Relaxed structures from a DFT study of the reaction F* + H* → HF(g) (recombinative desorption) at neighbouring atoms of two dimers in one row (Ge-F and Ge-H) on otherwise clean Ge(001)-2×1

They can include metastable forms and reference structures, such as a clean host or a free molecule. Learned potentials proposed many of the starting structures, and made any amorphous part.

A slab (FGe112H33), relaxed in r2SCAN+rVV10 with the first 64 atoms held:
146
Lattice="16.001 0 0 0 16.001 0 0 0 22.5" pbc="T T F"
H 2 0.829 6
H 6 0.829 6
H 10.001 0.829 6
H 14.001 0.829 6
H 2 3.171 6
H 6 3.171 6
H 10.001 3.171 6
H 14.001 3.171 6
H 2 4.829 6
H 6 4.829 6
H 10.001 4.829 6
H 14.001 4.829 6
H 2 7.171 6
H 6 7.171 6
H 10.001 7.171 6
H 14.001 7.171 6
H 2 8.83 6
H 6 8.83 6
H 10.001 8.83 6
H 14.001 8.83 6
H 2 11.172 6
H 6 11.172 6
H 10.001 11.172 6
H 14.001 11.172 6
H 2 12.83 6
H 6 12.83 6
H 10.001 12.83 6
H 14.001 12.83 6
H 2 15.172 6
H 6 15.172 6
H 10.001 15.172 6
H 14.001 15.172 6
Ge 2 2 7
Ge 6 2 7
Ge 10.001 2 7
Ge 14.001 2 7
Ge 2 6 7
Ge 6 6 7
Ge 10.001 6 7
Ge 14.001 6 7
Ge 2 10.001 7
Ge 6 10.001 7
Ge 10.001 10.001 7
Ge 14.001 10.001 7
Ge 2 14.001 7
Ge 6 14.001 7
Ge 10.001 14.001 7
Ge 14.001 14.001 7
Ge 0 2 8.414
Ge 4 2 8.414
Ge 8.001 2 8.414
Ge 12.001 2 8.414
Ge 0 6 8.414
Ge 4 6 8.414
Ge 8.001 6 8.414
Ge 12.001 6 8.414
Ge 0 10.001 8.414
Ge 4 10.001 8.414
Ge 8.001 10.001 8.414
Ge 12.001 10.001 8.414
Ge 0 14.001 8.414
Ge 4 14.001 8.414
Ge 8.001 14.001 8.414
Ge 12.001 14.001 8.414
Ge 7.942 0.001 9.829
Ge 12.012 0.004 9.826
Ge 15.936 0 9.824
Ge 4.052 3.996 9.815
Ge 7.98 4.002 9.821
Ge 12.061 4.001 9.822
Ge 15.988 3.999 9.82
Ge 4.013 8.001 9.825
Ge 7.943 8.002 9.822
Ge 12.022 8 9.821
Ge 15.94 8.002 9.822
Ge 4.062 12.004 9.819
Ge 7.992 11.995 9.836
Ge 12.058 11.997 9.83
Ge 15.992 12.004 9.822
Ge 4.017 15.999 9.829
Ge 2.027 3.999 11.143
Ge 10.026 3.992 11.141
Ge 1.969 8.003 11.146
Ge 9.98 8.014 11.137
Ge 2.034 12.006 11.144
Ge 1.967 15.999 11.144
Ge 10.038 12.004 11.175
Ge 9.974 15.992 11.154
Ge 13.968 -0.001 11.328
Ge 6.015 3.982 11.312
Ge 14.033 3.991 11.32
Ge 5.976 8.01 11.325
Ge 13.975 8.008 11.329
Ge 6.021 12.017 11.325
Ge 14.034 12.016 11.32
Ge 5.975 15.987 11.338
Ge 1.996 2 12.531
Ge 10.002 2.005 12.541
Ge 1.996 6 12.531
Ge 9.998 6.011 12.508
Ge 1.998 10.004 12.532
Ge 1.998 14.003 12.541
Ge 9.972 9.974 12.562
Ge 9.97 14.01 12.552
Ge 5.951 5.986 12.749
Ge 5.989 1.994 12.79
Ge 13.998 1.998 12.79
Ge 14.018 5.993 12.767
Ge 5.975 10.017 12.778
Ge 14.01 10.02 12.779
Ge 6.024 13.997 12.819
Ge 13.979 14.006 12.794
Ge 8.071 1.821 14.133
Ge 0.083 1.867 14.126
Ge 3.903 2.124 14.128
Ge 11.913 2.121 14.135
Ge 3.899 5.866 14.133
Ge 11.926 5.855 14.082
Ge 8.041 5.961 14.055
Ge 0.086 6.127 14.125
Ge 0.087 9.88 14.122
Ge 3.904 10.139 14.132
Ge 8.057 10.099 14.1
Ge 11.934 10.224 14.121
Ge 3.919 13.866 14.13
Ge 11.892 13.87 14.132
Ge 0.073 14.132 14.126
Ge 8.123 14.057 14.144
Ge 9.019 3.912 14.938
Ge 0.982 3.996 14.913
Ge 3.012 8.005 14.912
Ge 11.247 8.04 14.893
Ge 0.98 12.009 14.916
Ge 3.009 15.991 14.915
Ge 10.987 15.995 14.908
Ge 8.75 8.017 15.188
Ge 8.812 12.046 15.385
Ge 3.373 3.993 15.747
Ge 11.413 4.011 15.741
Ge 0.617 8.003 15.735
Ge 0.617 15.998 15.742
Ge 8.608 15.958 15.728
Ge 3.37 12.005 15.75
Ge 11.36 12.031 15.78
H 8.095 12.006 16.75
F 8.382 7.94 16.906

A slab (FGe112H35), relaxed in r2SCAN+rVV10 with the first 64 atoms held:
148
Lattice="16.001 0 0 0 16.001 0 0 0 25" pbc="T T F"
H 2 0.829 6
H 6 0.829 6
H 10.001 0.829 6
H 14.001 0.829 6
H 2 3.171 6
H 6 3.171 6
H 10.001 3.171 6
H 14.001 3.171 6
H 2 4.829 6
H 6 4.829 6
H 10.001 4.829 6
H 14.001 4.829 6
H 2 7.171 6
H 6 7.171 6
H 10.001 7.171 6
H 14.001 7.171 6
H 2 8.83 6
H 6 8.83 6
H 10.001 8.83 6
H 14.001 8.83 6
H 2 11.172 6
H 6 11.172 6
H 10.001 11.172 6
H 14.001 11.172 6
H 2 12.83 6
H 6 12.83 6
H 10.001 12.83 6
H 14.001 12.83 6
H 2 15.172 6
H 6 15.172 6
H 10.001 15.172 6
H 14.001 15.172 6
Ge 2 2 7
Ge 6 2 7
Ge 10.001 2 7
Ge 14.001 2 7
Ge 2 6 7
Ge 6 6 7
Ge 10.001 6 7
Ge 14.001 6 7
Ge 2 10.001 7
Ge 6 10.001 7
Ge 10.001 10.001 7
Ge 14.001 10.001 7
Ge 2 14.001 7
Ge 6 14.001 7
Ge 10.001 14.001 7
Ge 14.001 14.001 7
Ge 0 2 8.414
Ge 4 2 8.414
Ge 8.001 2 8.414
Ge 12.001 2 8.414
Ge 0 6 8.414
Ge 4 6 8.414
Ge 8.001 6 8.414
Ge 12.001 6 8.414
Ge 0 10.001 8.414
Ge 4 10.001 8.414
Ge 8.001 10.001 8.414
Ge 12.001 10.001 8.414
Ge 0 14.001 8.414
Ge 4 14.001 8.414
Ge 8.001 14.001 8.414
Ge 12.001 14.001 8.414
Ge 4.019 -0.001 9.828
Ge 7.942 0.001 9.826
Ge 12.014 0.004 9.822
Ge 15.942 0.001 9.821
Ge 4.056 3.998 9.82
Ge 7.986 3.997 9.822
Ge 12.057 3.999 9.825
Ge 15.982 4.001 9.827
Ge 4.016 8.001 9.827
Ge 7.954 8.001 9.823
Ge 12.021 7.999 9.821
Ge 15.941 8 9.823
Ge 4.059 12.002 9.822
Ge 7.981 12.002 9.82
Ge 12.048 12 9.823
Ge 15.986 12.002 9.826
Ge 1.971 0.001 11.144
Ge 9.975 0 11.149
Ge 2.029 4.002 11.144
Ge 10.024 4.005 11.149
Ge 1.97 8.002 11.147
Ge 9.986 8.005 11.146
Ge 2.03 12.004 11.147
Ge 10.016 11.999 11.146
Ge 13.974 0.007 11.321
Ge 6.024 3.989 11.317
Ge 14.024 4.006 11.334
Ge 5.984 8.005 11.323
Ge 13.976 7.994 11.329
Ge 6.023 12.01 11.325
Ge 14.019 11.997 11.321
Ge 5.978 15.993 11.337
Ge 1.999 2.002 12.531
Ge 10.002 2.003 12.544
Ge 2 6.001 12.537
Ge 10.039 6.001 12.52
Ge 2 10.004 12.536
Ge 10.002 10.001 12.515
Ge 2 14.005 12.539
Ge 9.965 14.005 12.517
Ge 5.995 1.998 12.793
Ge 14.005 2 12.792
Ge 5.978 5.992 12.763
Ge 13.988 5.998 12.803
Ge 5.989 10.005 12.78
Ge 14.008 10.002 12.783
Ge 6.017 13.999 12.808
Ge 14.015 14.003 12.77
Ge 8.079 1.845 14.142
Ge 0.09 1.87 14.13
Ge 3.907 2.125 14.129
Ge 11.923 2.145 14.142
Ge 3.912 5.865 14.134
Ge 11.889 5.903 14.124
Ge 8.082 5.989 14.063
Ge 0.083 6.129 14.127
Ge 0.087 9.869 14.131
Ge 8.102 10.029 14.064
Ge 11.893 10.004 14.068
Ge 3.912 10.132 14.132
Ge 3.919 13.866 14.131
Ge 11.906 13.979 14.068
Ge 0.086 14.13 14.133
Ge 8.124 14.09 14.125
Ge 10.958 0.05 14.937
Ge 9.049 3.933 14.939
Ge 0.985 4.001 14.916
Ge 3.018 7.998 14.916
Ge 0.984 11.998 14.919
Ge 3.013 15.993 14.916
Ge 8.825 8.005 15.26
Ge 11.327 7.975 15.313
Ge 8.722 12.033 15.325
Ge 11.216 11.994 15.335
Ge 0.62 0.001 15.746
Ge 3.377 3.994 15.748
Ge 11.432 4.025 15.748
Ge 0.625 7.995 15.743
Ge 3.375 12.001 15.748
Ge 8.578 15.969 15.744
H 11.777 8.016 16.782
H 8.217 11.993 16.776
H 11.782 12.02 16.764
F 8.197 7.984 16.903

A slab (FGe112H33), relaxed in r2SCAN+rVV10 with the first 64 atoms held:
146
Lattice="16.001 0 0 0 16.001 0 0 0 25" pbc="T T F"
H 2 0.829 6
H 6 0.829 6
H 10.001 0.829 6
H 14.001 0.829 6
H 2 3.171 6
H 6 3.171 6
H 10.001 3.171 6
H 14.001 3.171 6
H 2 4.829 6
H 6 4.829 6
H 10.001 4.829 6
H 14.001 4.829 6
H 2 7.171 6
H 6 7.171 6
H 10.001 7.171 6
H 14.001 7.171 6
H 2 8.83 6
H 6 8.83 6
H 10.001 8.83 6
H 14.001 8.83 6
H 2 11.172 6
H 6 11.172 6
H 10.001 11.172 6
H 14.001 11.172 6
H 2 12.83 6
H 6 12.83 6
H 10.001 12.83 6
H 14.001 12.83 6
H 2 15.172 6
H 6 15.172 6
H 10.001 15.172 6
H 14.001 15.172 6
Ge 2 2 7
Ge 6 2 7
Ge 10.001 2 7
Ge 14.001 2 7
Ge 2 6 7
Ge 6 6 7
Ge 10.001 6 7
Ge 14.001 6 7
Ge 2 10.001 7
Ge 6 10.001 7
Ge 10.001 10.001 7
Ge 14.001 10.001 7
Ge 2 14.001 7
Ge 6 14.001 7
Ge 10.001 14.001 7
Ge 14.001 14.001 7
Ge 0 2 8.414
Ge 4 2 8.414
Ge 8.001 2 8.414
Ge 12.001 2 8.414
Ge 0 6 8.414
Ge 4 6 8.414
Ge 8.001 6 8.414
Ge 12.001 6 8.414
Ge 0 10.001 8.414
Ge 4 10.001 8.414
Ge 8.001 10.001 8.414
Ge 12.001 10.001 8.414
Ge 0 14.001 8.414
Ge 4 14.001 8.414
Ge 8.001 14.001 8.414
Ge 12.001 14.001 8.414
Ge 7.942 0.001 9.83
Ge 12.011 0.005 9.826
Ge 15.936 -0.001 9.824
Ge 4.052 3.996 9.815
Ge 7.981 4.003 9.822
Ge 12.06 4.001 9.823
Ge 15.987 3.998 9.82
Ge 4.014 8.001 9.824
Ge 7.944 8.002 9.822
Ge 12.023 8 9.82
Ge 15.941 8.001 9.822
Ge 4.062 12.003 9.819
Ge 7.992 11.998 9.834
Ge 12.057 11.998 9.829
Ge 15.991 12.003 9.822
Ge 4.017 15.999 9.829
Ge 2.027 3.998 11.143
Ge 10.025 4 11.144
Ge 1.969 8.001 11.145
Ge 9.982 8.019 11.137
Ge 2.034 12.005 11.144
Ge 1.967 15.998 11.144
Ge 9.973 -0.001 11.156
Ge 10.037 12.013 11.172
Ge 6.015 3.981 11.312
Ge 14.032 3.989 11.321
Ge 5.977 8.009 11.325
Ge 13.975 8.006 11.329
Ge 6.021 12.017 11.324
Ge 14.033 12.013 11.318
Ge 5.975 15.987 11.338
Ge 13.968 15.998 11.328
Ge 1.995 1.999 12.531
Ge 10.001 2.014 12.542
Ge 1.997 5.998 12.531
Ge 9.998 6.019 12.512
Ge 1.998 10.003 12.532
Ge 1.998 14.002 12.541
Ge 9.973 9.984 12.554
Ge 9.97 14.019 12.555
Ge 5.952 5.985 12.748
Ge 5.989 1.993 12.789
Ge 13.996 1.995 12.79
Ge 14.019 5.99 12.769
Ge 5.976 10.015 12.776
Ge 14.008 10.017 12.778
Ge 6.024 13.997 12.818
Ge 13.98 14.002 12.794
Ge 8.069 1.817 14.134
Ge 0.082 1.865 14.127
Ge 3.903 2.124 14.127
Ge 11.909 2.106 14.133
Ge 11.93 5.838 14.089
Ge 3.899 5.866 14.132
Ge 8.04 5.958 14.057
Ge 0.088 6.124 14.124
Ge 0.086 9.877 14.121
Ge 3.904 10.138 14.132
Ge 8.06 10.097 14.094
Ge 11.928 10.206 14.115
Ge 3.919 13.866 14.13
Ge 11.894 13.852 14.136
Ge 0.074 14.13 14.126
Ge 8.121 14.055 14.145
Ge 9.017 3.906 14.939
Ge 0.983 3.993 14.914
Ge 3.012 8.004 14.912
Ge 11.25 8.021 14.894
Ge 0.981 12.006 14.915
Ge 3.01 15.991 14.915
Ge 10.989 15.975 14.903
Ge 8.752 8.014 15.187
Ge 8.81 12.042 15.382
Ge 3.375 3.993 15.746
Ge 11.413 3.994 15.745
Ge 0.617 8.002 15.734
Ge 3.371 12.005 15.75
Ge 0.618 15.997 15.742
Ge 8.611 15.954 15.728
Ge 11.36 12.013 15.782
H 8.092 12.003 16.747
F 8.381 7.947 16.904

A slab (FGe112H33), relaxed in r2SCAN+rVV10 with the first 64 atoms held:
146
Lattice="16.001 0 0 0 16.001 0 0 0 25" pbc="T T F"
H 2 0.829 6
H 6 0.829 6
H 10.001 0.829 6
H 14.001 0.829 6
H 2 3.171 6
H 6 3.171 6
H 10.001 3.171 6
H 14.001 3.171 6
H 2 4.829 6
H 6 4.829 6
H 10.001 4.829 6
H 14.001 4.829 6
H 2 7.171 6
H 6 7.171 6
H 10.001 7.171 6
H 14.001 7.171 6
H 2 8.83 6
H 6 8.83 6
H 10.001 8.83 6
H 14.001 8.83 6
H 2 11.172 6
H 6 11.172 6
H 10.001 11.172 6
H 14.001 11.172 6
H 2 12.83 6
H 6 12.83 6
H 10.001 12.83 6
H 14.001 12.83 6
H 2 15.172 6
H 6 15.172 6
H 10.001 15.172 6
H 14.001 15.172 6
Ge 2 2 7
Ge 6 2 7
Ge 10.001 2 7
Ge 14.001 2 7
Ge 2 6 7
Ge 6 6 7
Ge 10.001 6 7
Ge 14.001 6 7
Ge 2 10.001 7
Ge 6 10.001 7
Ge 10.001 10.001 7
Ge 14.001 10.001 7
Ge 2 14.001 7
Ge 6 14.001 7
Ge 10.001 14.001 7
Ge 14.001 14.001 7
Ge 0 2 8.414
Ge 4 2 8.414
Ge 8.001 2 8.414
Ge 12.001 2 8.414
Ge 0 6 8.414
Ge 4 6 8.414
Ge 8.001 6 8.414
Ge 12.001 6 8.414
Ge 0 10.001 8.414
Ge 4 10.001 8.414
Ge 8.001 10.001 8.414
Ge 12.001 10.001 8.414
Ge 0 14.001 8.414
Ge 4 14.001 8.414
Ge 8.001 14.001 8.414
Ge 12.001 14.001 8.414
Ge 4.019 -0.001 9.827
Ge 7.941 0.001 9.825
Ge 12.014 0.003 9.821
Ge 15.944 0.001 9.82
Ge 4.056 3.997 9.818
Ge 7.985 3.999 9.821
Ge 12.057 4 9.826
Ge 15.983 4 9.825
Ge 4.016 8 9.826
Ge 7.955 8.002 9.828
Ge 12.021 8 9.824
Ge 15.941 7.999 9.822
Ge 4.06 12.003 9.821
Ge 7.983 12.001 9.824
Ge 12.048 11.999 9.827
Ge 15.987 12.001 9.824
Ge 1.971 0 11.143
Ge 9.976 0.002 11.146
Ge 2.029 4.001 11.143
Ge 10.024 4.006 11.149
Ge 1.97 8 11.145
Ge 2.031 12.003 11.145
Ge 9.99 8.01 11.158
Ge 10.02 12.002 11.157
Ge 13.975 0.007 11.318
Ge 6.022 3.986 11.315
Ge 14.026 4.002 11.33
Ge 5.981 8.003 11.324
Ge 13.978 7.992 11.329
Ge 6.022 12.011 11.326
Ge 14.022 11.999 11.32
Ge 5.976 15.994 11.335
Ge 2 2 12.53
Ge 10 2.004 12.538
Ge 2 5.999 12.536
Ge 10.027 6.007 12.53
Ge 1.999 10.001 12.533
Ge 9.974 10.006 12.544
Ge 2.001 14.003 12.536
Ge 9.957 14.008 12.524
Ge 5.996 1.997 12.792
Ge 14.004 1.998 12.789
Ge 5.975 5.987 12.761
Ge 13.992 5.994 12.799
Ge 5.98 10.004 12.778
Ge 14.014 10.002 12.781
Ge 6.015 14.001 12.807
Ge 14.018 14.005 12.767
Ge 8.08 1.84 14.138
Ge 0.089 1.869 14.127
Ge 3.909 2.127 14.128
Ge 11.919 2.131 14.13
Ge 3.911 5.865 14.132
Ge 11.899 5.89 14.124
Ge 8.068 5.987 14.074
Ge 0.083 6.127 14.125
Ge 0.089 9.867 14.128
Ge 8.069 10.031 14.091
Ge 11.912 9.998 14.081
Ge 3.907 10.131 14.129
Ge 3.918 13.868 14.128
Ge 11.918 13.963 14.071
Ge 0.087 14.131 14.13
Ge 8.114 14.095 14.126
Ge 10.969 0.033 14.926
Ge 9.047 3.93 14.934
Ge 0.986 4 14.913
Ge 3.017 7.998 14.915
Ge 0.983 11.999 14.913
Ge 3.013 15.995 14.914
Ge 8.828 8.004 15.259
Ge 11.344 7.966 15.33
Ge 8.712 12.039 15.325
Ge 11.234 11.988 15.367
Ge 0.621 0.001 15.744
Ge 3.377 3.995 15.746
Ge 11.431 4.008 15.736
Ge 0.622 7.994 15.742
Ge 3.373 12.002 15.745
Ge 8.588 15.97 15.745
H 8.197 12.012 16.773
F 8.192 7.97 16.899
